Computed values

formula  case  functional  result
gaseous Li(nacnac)  nacnac: N,N'-dimethyl-2,4-pentanediiminato  PBE0-D3(BJ)  coordination bond length Li-N, central atom to ligand 1.846 Å; intrinsic atomic orbital (IAO) charge of the central Li atom 0.85 e; Bader partial charge on the Li centre 0.89 e
gaseous Li(triaz)  triaz: 1,3-diisopropyltriazenido  PBE0-D3(BJ)  coordination bond length Li-N, central atom to ligand 1.889 Å; intrinsic atomic orbital (IAO) charge of the central Li atom 0.75 e; Bader partial charge on the Li centre 0.91 e
gaseous Li(Me-amd)  name: (N,N'-dimethylacetamidinato)lithium  ωB97X-D3(BJ)  centre-to-ligand Li–N distance 1.875 Å; N-Li-N bond angle 74 deg